Relaxed structures from a DFT study of an O vacancy near the interface of HfO2/SiO2 on Si(110)

They can include metastable forms and reference structures, such as a clean host or a free molecule. Learned potentials proposed many of the starting structures, and made any amorphous part.

A periodic cell (H8Hf68O259Si244), relaxed in HSE06:
579
Lattice="10.8885 11.549 0 -10.8885 11.549 0 -0.6497 0.8591 35.8661" pbc="T T T"
Si 2.397 5.856 0.187
Si 2.396 17.407 0.188
Si -2.87 6 0.302
Si 1.173 7.91 0.331
Si -4.177 7.977 0.278
Si 6.71 7.977 0.275
Si -8.345 9.862 0.254
Si 2.545 9.861 0.255
Si -2.988 10.041 0.347
Si 7.9 10.04 0.347
Si -2.871 17.55 0.298
Si 1.171 19.46 0.329
Si -4.126 15.513 0.366
Si 6.763 15.513 0.369
Si -4.39 11.933 0.533
Si 6.498 11.933 0.534
Si -2.781 13.6 0.529
Si 8.107 13.6 0.531
Si -8.3 13.688 0.479
Si 2.588 13.688 0.479
Si 1.109 3.943 0.555
Si -9.654 11.776 0.569
Si 1.236 11.775 0.569
Si 1.11 15.493 0.554
Si 3.924 5.965 2.092
Si 3.924 17.516 2.093
Si -5.585 7.91 2.197
Si 5.302 7.91 2.193
Si -7.003 9.801 2.229
Si 3.885 9.801 2.231
Si -1.553 5.983 2.29
Si -0.17 7.921 2.293
Si -1.562 9.858 2.276
Si -5.54 15.62 2.284
Si 5.349 15.62 2.285
Si -1.554 17.531 2.286
Si -0.171 19.47 2.291
Si -1.562 21.406 2.275
Si -1.451 2.101 2.431
Si -5.711 11.757 2.408
Si 5.177 11.757 2.409
Si -1.45 13.65 2.43
Si -6.959 13.73 2.388
Si 3.93 13.73 2.388
Si -0.123 0.173 2.458
Si -0.196 4.06 2.459
Si -0.122 11.722 2.458
Si -0.196 15.609 2.457
Si 2.586 5.992 4.12
Si 2.588 17.542 4.121
Si -2.885 6.001 4.221
Si -4.274 7.898 4.174
Si 1.185 7.896 4.216
Si 6.613 7.897 4.168
Si -8.324 9.798 4.202
Si -2.898 9.814 4.215
Si 2.564 9.798 4.203
Si 7.99 9.813 4.213
Si -4.252 11.739 4.247
Si 6.636 11.738 4.247
Si -4.232 15.625 4.233
Si 6.657 15.626 4.234
Si -2.886 17.549 4.216
Si 1.185 19.445 4.213
Si 1.203 4.094 4.316
Si -9.644 11.737 4.311
Si 1.244 11.739 4.312
Si -8.352 13.711 4.274
Si -2.908 13.673 4.264
Si 2.538 13.712 4.274
Si 7.979 13.673 4.264
Si 1.205 15.644 4.314
Si -1.533 5.994 6.147
Si 3.909 5.984 6.098
Si -5.612 7.897 6.109
Si 5.274 7.896 6.1
Si -6.956 9.819 6.128
Si -1.534 9.817 6.146
Si 3.93 9.819 6.129
Si -5.614 11.755 6.15
Si 5.274 11.753 6.149
Si -5.61 15.617 6.137
Si 5.28 15.618 6.137
Si -1.534 17.542 6.141
Si 3.911 17.534 6.099
Si -1.534 21.364 6.143
Si -1.527 2.134 6.182
Si -0.173 4.073 6.225
Si -0.154 7.9 6.154
Si -0.174 11.749 6.163
Si 10.714 11.747 6.162
Si -6.96 13.691 6.16
Si -1.527 13.685 6.183
Si 3.931 13.691 6.159
Si -0.17 15.623 6.223
Si -0.154 19.447 6.15
Si -2.905 5.992 8.049
Si -4.282 7.899 8.042
Si 6.602 7.895 8.03
Si -9.668 11.751 8.028
Si 1.222 11.753 8.029
Si -2.909 17.537 8.04
Si 1.201 4.058 8.145
Si 2.57 5.972 8.067
Si 1.223 7.912 8.063
Si -8.311 9.83 8.061
Si -2.919 9.819 8.063
Si 2.577 9.831 8.064
Si 7.967 9.814 8.059
Si -4.262 11.762 8.065
Si 6.626 11.759 8.065
Si -8.324 13.689 8.075
Si -2.895 13.689 8.109
Si 2.569 13.689 8.074
Si 7.991 13.687 8.105
Si -4.262 15.608 8.064
Si 1.207 15.608 8.14
Si 6.632 15.61 8.061
Si 2.576 17.522 8.07
Si 1.225 19.459 8.058
Si -1.481 6.008 9.911
Si 5.235 7.892 9.949
Si -0.195 11.741 9.866
Si -1.48 17.55 9.896
Si -0.203 23.289 9.86
Si -1.495 2.133 10.012
Si 3.897 5.942 10.035
Si -5.642 7.899 9.969
Si -0.146 7.929 9.967
Si -6.986 9.835 10.023
Si -1.54 9.829 9.97
Si 3.9 9.833 10.028
Si -5.631 11.763 9.973
Si 5.257 11.761 9.974
Si -7.006 13.695 10.023
Si -1.491 13.682 10.018
Si 3.891 13.697 10.02
Si -5.596 15.587 10.005
Si 5.303 15.588 10.002
Si 3.915 17.494 10.035
Si -0.147 19.47 9.958
Si -1.542 21.372 9.965
Si -0.17 4.08 10.076
Si -0.163 15.63 10.069
Si -9.782 11.747 11.743
Si 1.122 11.747 11.746
Si -2.81 6.014 11.801
Si -4.19 7.899 11.805
Si 6.695 7.883 11.769
Si -4.235 11.774 11.848
Si 6.658 11.778 11.845
Si 2.372 13.729 11.849
Si -4.045 15.579 11.797
Si 6.853 15.583 11.796
Si -2.812 17.552 11.78
Si 1.215 7.881 11.888
Si -2.857 9.841 11.931
Si 8.017 9.832 11.917
Si -8.399 9.852 11.939
Si -8.524 13.724 11.857
Si 1.232 19.418 11.864
Si 2.52 5.952 11.99
Si 2.506 9.85 11.962
Si -2.796 13.612 11.978
Si 8.097 13.614 11.975
Si 2.557 17.507 11.996
Si 1.017 4.073 12.133
Si 1.041 15.635 12.116
Si -5.524 15.658 13.524
Si 5.376 15.668 13.522
Si -5.752 11.966 13.601
Si 5.146 11.986 13.6
Si -7.048 13.891 13.602
Si 3.842 13.907 13.595
Si 5.374 8.005 13.665
Si -5.512 8.063 13.706
Si -6.857 9.93 13.721
Si 4.091 9.922 13.724
Si -0.13 11.734 13.691
Si -0.15 23.263 13.688
Si -1.628 6.002 13.809
Si 4.056 6.009 13.79
Si -0.114 7.804 13.798
Si -1.419 9.731 13.845
Si -1.619 17.545 13.778
Si 4.09 17.581 13.815
Si -0.103 19.338 13.759
Si -1.421 21.243 13.811
Si -1.684 1.896 14.108
Si -1.665 13.47 14.099
Si -0.441 15.551 14.115
Si -0.465 3.995 14.153
O -9.68 11.847 14.666
O 1.236 11.878 14.658
H -5.004 12.134 14.848
H -2.629 6.215 14.893
H 5.869 12.212 14.853
H -2.606 17.746 14.875
O 6.334 8.326 14.957
O -4.59 8.513 14.991
O -7.598 14.337 15.123
O 3.303 14.346 15.123
O 0.811 7.803 15.19
O -5.264 15.521 15.192
O 5.646 15.514 15.187
O 0.785 19.353 15.174
O -2.16 20.884 15.246
O 3.499 5.483 15.282
O -2.192 9.474 15.28
O -7.167 9.705 15.336
O 3.851 9.685 15.348
O 3.527 17.037 15.298
O 8.229 13 15.389
O -2.619 13.083 15.409
O 0.249 15.779 15.624
O 0.23 4.227 15.658
Si -6.788 15.591 15.838
Si 4.126 15.59 15.841
Si 7.266 9.209 15.927
Si -3.647 9.37 15.981
O 6.834 10.765 16.136
Si -9.682 11.527 16.237
Si 1.276 11.539 16.224
O -4.045 10.927 16.268
O 0.446 10.16 16.362
O 0.37 21.7 16.375
Si 0.922 8.629 16.563
Si 7.608 12.117 16.624
Si 0.85 20.166 16.556
Si -3.211 12.269 16.708
Si -7.521 9.885 16.881
Si 3.451 9.894 16.876
O -8.253 11.331 16.95
O 2.722 11.341 16.901
O -10.422 12.703 16.995
O 0.561 12.703 17.015
Si -0.135 4.503 17.197
O 2.418 8.672 17.174
Si -0.137 16.039 17.157
O 2.336 20.211 17.193
O 7.216 8.435 17.331
O -1.519 16.883 17.313
O -1.479 5.402 17.36
O -3.701 8.556 17.36
O -6.855 15.475 17.425
O 4.074 15.471 17.428
O 6.542 12.964 17.528
O 8.783 11.637 17.631
O -4.15 13.225 17.633
O -0.051 8.052 17.686
O -2.006 11.731 17.651
O -0.15 19.568 17.651
O -0.477 3.171 18.04
O 1.063 5.251 17.99
O -0.452 14.706 18.008
O 1.029 16.821 17.959
O -6.41 9.88 18.052
O 4.53 9.9 18.083
Si 0.456 1.919 18.392
Si 0.517 13.49 18.394
O -3.824 5.927 18.636
O -3.869 17.335 18.621
Si -2.238 5.784 18.71
Si -2.281 17.209 18.676
O -8.97 13.834 18.998
O 1.964 13.896 19.005
Si 6.529 13.349 19.11
O -1.891 7.356 19.171
Hf -4.008 7.982 19.186
Si -0.388 8.025 19.243
Si -4.213 13.641 19.246
O -1.919 18.763 19.189
Hf -4.033 19.433 19.16
Si -0.448 19.511 19.215
Hf -7.242 15.228 19.337
Hf 3.676 15.27 19.342
O 7.318 14.714 19.351
Hf 9.107 11.108 19.48
Hf -1.727 11.182 19.499
O -0.126 0.994 19.626
Si 1.257 5.546 19.593
Si -6.643 9.507 19.632
Si 4.231 9.473 19.639
O -0.055 12.588 19.647
Si 1.246 17.096 19.562
O -6.088 7.933 19.685
O 4.788 7.9 19.652
O 2.841 5.561 19.831
O 7.685 9.587 19.848
O -5.851 13.635 19.777
O 5.026 13.607 19.755
O 2.827 17.105 19.793
O -3.129 9.685 19.857
O 0.604 18.545 19.947
O 0.603 6.99 19.977
O -0.479 9.458 19.98
O 7.264 12.144 19.962
O -3.507 12.297 20.015
O -1.969 16.328 20.003
O -0.558 20.946 19.953
O -1.89 5.003 20.084
O -8.124 9.81 20.145
O 2.739 9.789 20.113
O 0.542 15.951 20.448
O 0.575 4.377 20.467
O -5.884 16.306 20.503
O 5.032 16.356 20.5
O -5.592 10.19 20.642
Hf -3.882 4.565 20.724
O 5.216 10.123 20.738
Hf -3.926 16.044 20.716
O -4.166 6.741 21.013
O -4.197 18.228 20.984
Hf -9.285 12.98 21.057
Hf 1.639 13.016 21.073
O -7.911 14.473 21.122
O 3.021 14.506 21.134
Hf 4.476 6.621 21.398
Hf 4.515 18.209 21.425
O -1.799 11.301 21.547
O 9.023 11.252 21.519
Hf 6.905 10.737 21.59
Hf -3.935 10.818 21.565
O -7.723 12.011 21.798
O 3.199 12.03 21.787
Hf -0.787 4.645 21.92
Hf -6.303 13.624 21.943
Hf -0.803 16.213 21.916
O 3.094 7.955 22.009
O -10.178 11.17 21.972
O 0.755 11.203 21.994
Hf 4.609 13.651 21.98
O 3.096 19.512 22.028
O -1.327 7.477 22.109
Hf -8.411 9.979 22.147
Hf 2.508 9.993 22.128
O -4.492 14.584 22.059
O 6.401 14.621 22.061
O -1.352 18.943 22.071
Hf -0.872 9.452 22.237
Hf -0.908 20.945 22.219
O -2.796 5.042 22.514
O -2.828 16.557 22.481
O -3.095 9.24 22.571
O -5.233 11.995 22.622
O 5.679 12.002 22.624
O -3.096 20.718 22.563
O -1.443 2.866 22.691
O -1.428 14.44 22.71
O 1.004 2.132 22.808
O 3.395 5.568 22.787
Hf -3.136 7.147 22.804
O 1.028 13.707 22.819
O 3.412 17.127 22.785
Hf -3.17 18.64 22.794
O 0.971 8.789 22.946
O 0.935 20.299 22.93
O 0.514 5.549 22.983
O 0.521 17.075 22.983
O -5.272 7.4 23.102
O 5.605 7.379 23.081
Hf -0.736 12.43 23.235
Hf 10.136 12.403 23.231
Hf 1.784 6.975 23.444
Hf 1.787 18.504 23.446
O 3.802 10.009 23.749
O -7.133 14.428 23.706
O 3.767 14.439 23.719
O -7.108 10.008 23.759
Hf -3.309 14.438 23.756
Hf 7.583 14.441 23.751
O -1.075 10.499 23.906
O -2.653 12.52 23.864
O 8.241 12.515 23.89
O -1.108 22.013 23.875
O -4.906 16.217 24.444
O 5.983 16.225 24.45
Hf -6.876 16.363 24.515
Hf 4.02 16.386 24.526
Hf -6.008 8.485 24.624
Hf 4.886 8.473 24.607
O -4.611 10.113 24.643
O 6.296 10.108 24.617
Hf -5.922 11.666 24.569
Hf 4.977 11.662 24.572
O -2.556 6.719 24.749
Hf -8.979 13.83 24.721
Hf 1.922 13.843 24.735
O -2.553 18.238 24.734
O 3.337 7.107 24.823
O -4.828 13.401 24.808
O 6.058 13.408 24.801
O 3.335 18.648 24.829
O -10.687 12.673 24.997
O 0.207 12.707 25.009
O -7.759 12.317 25.249
O 2.089 4.262 25.257
O 3.14 12.319 25.251
O 2.097 15.823 25.262
O 0.694 6.793 25.357
Hf -2.611 10.525 25.408
Hf 8.28 10.518 25.413
O 0.693 18.335 25.353
O -2.935 3.511 25.645
O -2.938 15.053 25.65
Hf -3.739 5.439 26.006
O -5.025 7.077 25.999
O -1.211 9.183 25.992
Hf -3.743 16.978 26.011
O -5.021 18.621 25.989
O -1.202 20.724 25.986
Hf -1.087 7.311 26.114
Hf -1.088 18.851 26.106
O -1.983 12.014 26.46
O 8.906 12.002 26.471
O 3.898 5.398 26.641
O -6.388 9.217 26.593
O 4.509 9.217 26.579
O -5.652 11.794 26.633
O 5.255 11.793 26.63
Hf -4.445 13.877 26.75
Hf 6.446 13.888 26.743
O 3.9 16.953 26.653
Hf 1.759 5.664 26.793
Hf 1.76 17.216 26.801
O -9.289 13.592 26.874
O 1.613 13.597 26.884
Hf -10.979 12.062 27.047
Hf -0.091 12.07 27.044
O 7.362 9.843 27.08
O -3.526 9.867 27.088
O -6.477 14.101 27.208
O 4.415 14.102 27.21
O -2.3 6.122 27.322
O -2.302 17.668 27.318
Hf 4.454 7.326 27.447
O -9.152 10.825 27.371
O 1.739 10.829 27.371
Hf -7.64 12.343 27.406
Hf 3.255 12.342 27.407
O -4.654 15.807 27.41
O 6.235 15.817 27.405
Hf -6.431 7.328 27.46
O 0.148 4.673 27.568
O 2.443 7.532 27.598
O 0.152 16.219 27.572
O 2.444 19.081 27.605
Hf -5.183 10.203 27.913
Hf 5.709 10.195 27.908
O -0.13 7.416 27.982
O -0.128 18.958 27.973
Hf 1.119 9.033 28.269
Hf 1.118 20.579 28.269
Hf -6.488 15.728 28.424
Hf 4.407 15.731 28.426
O -0.419 1.754 28.476
O 2.462 4.549 28.465
O -0.488 10.458 28.485
O -4.053 13.137 28.508
O 6.842 13.169 28.507
O -0.419 13.31 28.472
O 2.466 16.096 28.471
O -0.489 22 28.487
Hf 1.038 3.045 28.693
Hf 1.044 14.593 28.701
O -5.553 8.5 28.935
O 5.328 8.496 28.928
Hf -1.117 5.672 28.98
O -6.608 11.429 29.011
O 4.291 11.429 29.009
Hf -1.116 17.219 28.977
O -5.984 17.607 29.02
O 4.907 17.608 29.032
O -8.257 13.378 29.258
O 2.635 13.373 29.264
O -2.63 4.619 29.73
O -2.824 11.281 29.704
O 8.06 11.29 29.678
O -2.63 16.167 29.727
Si -1.361 22.196 29.849
Si -1.35 10.648 29.855
Si -3.572 12.689 29.971
Si 7.321 12.7 29.963
O 0.196 4.335 30.132
O 1.751 8.953 30.071
O 0.196 15.889 30.134
O 1.746 20.499 30.073
O -6.21 14.837 30.323
O 4.68 14.84 30.326
O -1.607 9.182 30.381
O -1.642 20.732 30.369
O -1.163 6.739 30.645
Hf -5.525 7.227 30.634
Hf 5.357 7.222 30.628
Hf -6.787 12.682 30.585
Hf 4.108 12.682 30.585
O -2.559 13.74 30.631
O 8.339 13.74 30.633
O -1.164 18.293 30.639
O -0.44 11.504 30.872
O -4.863 12.447 30.901
O 6.033 12.453 30.896
O -0.455 23.045 30.875
O -3.662 7.59 31.013
O -3.669 19.122 31.019
Si -2.713 3.741 31.072
Si -2.718 15.29 31.07
Si -2.098 7.909 31.214
Si -2.107 19.455 31.21
O -6.898 8.39 31.382
O 3.992 8.389 31.383
Si 2.4 8.487 31.495
Si 2.399 20.034 31.495
O 0.43 2.318 31.654
Si 0.054 3.9 31.705
O 0.433 13.872 31.654
Si 0.052 15.452 31.706
Si -5.696 15.594 31.717
Si 5.197 15.596 31.72
O -6.052 17.141 31.696
O 4.85 17.145 31.705
O 1.791 7.049 31.92
O 6.793 15.445 31.881
O -4.1 15.451 31.877
O 1.793 18.595 31.919
O -1.496 4.084 32.108
O -7.595 11.782 32.127
O 3.303 11.781 32.13
Si -11.106 12.451 32.138
Si -0.21 12.454 32.139
O -1.5 15.632 32.106
O 1.103 4.666 32.662
O 1.999 9.521 32.656
O 1.099 16.216 32.666
O 1.998 21.067 32.656
O -1.914 8.308 32.77
O -6.459 14.667 32.83
O 4.432 14.669 32.832
O -1.912 19.86 32.764
O -1.596 12.658 32.94
O 9.287 12.659 32.941
Si -8.606 11.029 33.14
Si 2.289 11.03 33.141
O -10.024 11.788 33.118
O 0.874 11.795 33.12
Si 1.287 6.199 33.186
Si 1.286 17.75 33.187
O -0.18 6.619 33.681
O -0.181 18.171 33.68
Si -1.311 7.67 34.1
Si -1.313 19.223 34.096
O 2.269 6.414 34.479
Si -1.922 12.701 34.514
Si 8.964 12.702 34.515
Si -6.529 14.62 34.458
Si 4.36 14.621 34.459
O 2.269 17.964 34.48
O -8.143 10.932 34.703
O 2.749 10.931 34.704
O -2.464 6.882 34.909
H 5.161 8.804 34.949
O -2.712 11.336 34.909
O 8.175 11.337 34.909
O -2.738 14.042 34.936
O 8.149 14.043 34.938
O -8.069 14.628 34.943
O 2.819 14.629 34.943
O -2.468 18.434 34.903
H -5.729 8.803 34.954
O -0.632 8.827 35.006
O -5.848 13.253 35.013
O 5.04 13.253 35.014
O -5.767 15.966 34.964
O 5.121 15.967 34.967
O -0.634 20.378 35.004
O -0.509 1.252 35.244
O -0.508 12.8 35.244
H -0.487 4.626 35.286
H -0.485 16.177 35.284
